DFT results

According to PBE0-D3(BJ)/SMD//B3LYP-D4 with 12 explicit outer waters, the electrode reaction [GeF₂(OH)₃]⁻ + 2 H⁺ + 2 e⁻ = [GeF₂(OH)]⁻ + 2 H₂O in water (remark: the method's mean absolute error on like measurements is 0.19 V) has a standard reduction potential E° versus the standard hydrogen electrode of -0.13 V.
According to LC-ωPBE-D3(BJ)/SMD//B3LYP-D4 with no outer waters and a literature proton hydration energy, the aqueous half-reaction [CeF2(H2O)7]²⁺ + e⁻ ⇌ [CeF2(H2O)6]⁺ + H2O (remark: the same calculation in ωB97M-V/SMD missed its lab check; the method's mean absolute error on like measurements is 0.44 V) has a standard reduction potential E° versus the standard hydrogen electrode of 2.18 V.
According to r²SCAN-D4/SMD//B3LYP-D4 with no outer waters, the aqueous half-reaction [WOF4(OH)]⁻ + H⁺ + e⁻ ⇌ [WOF4(H2O)]⁻ (remark: the same calculation in ωB97M-V/SMD missed its lab check; the method's mean absolute error on like measurements is 0.26 V) has a standard reduction potential E° versus the standard hydrogen electrode of -0.69 V.
According to r²SCAN-D4/SMD//B3LYP-D4 with no outer waters and a literature proton hydration energy, the aqueous half-reaction [NiF(H2O)5]²⁺ + e⁻ ⇌ [NiF(H2O)5]⁺ (remark: the same calculation in ωB97M-V/SMD missed its lab check; the method's mean absolute error on like measurements is 0.26 V) has a standard reduction potential E° versus the standard hydrogen electrode of 2.27 V.
According to ωB97M-V/SMD//B3LYP-D4 with no outer waters and a literature proton hydration energy, the [TiF₂(OH)₃(H₂O)]⁻/[TiF₂(OH)₃(H₂O)]²⁻ redox couple in water (remark: this method missed its lab check; the method's mean absolute error on like measurements is 0.49 V) has a standard reduction potential E° versus the standard hydrogen electrode of -1.37 V.
At the r²SCAN-D4/SMD//B3LYP-D4 with no outer waters and a literature proton hydration energy level, the electrode reaction [WF₅(OH)](aq) + e⁻ → [WF₅(OH)]⁻(aq) (remark: the same calculation in ωB97M-V/SMD missed its lab check; the method's mean absolute error on like measurements is 0.26 V) shows a standard reduction potential E° versus the standard hydrogen electrode of 0.07 V.
At the r²SCAN-D4/SMD//B3LYP-D4 with no outer waters and a literature proton hydration energy level, the aqueous half-reaction [WOF2(OH)(H2O)2] + e⁻ ⇌ [WF2(OH)3(H2O)]⁻ (remark: the same calculation in ωB97M-V/SMD missed its lab check; the method's mean absolute error on like measurements is 0.26 V) shows a standard reduction potential E° versus the standard hydrogen electrode of -1.32 V.